First-principles data

Within rev-vdW-DF2, the reaction Ti(HN(CH3)2)(N(CH3)2)(NH2)(Cp)* → Ti(N(CH3)2)(NH2)(Cp)* + HN(CH3)2* on N/Ti-terminated TiN(100) is found to have a Ti-N distance in the transition state (breaking bond) of 3.16 Å, a magnitude of the transition state's imaginary frequency (rigid slab) of 50 cm-1, a net Bader charge on the adsorbate in the transition state of -0.28 e and a zero-point correction to the forward barrier of -0.04 eV.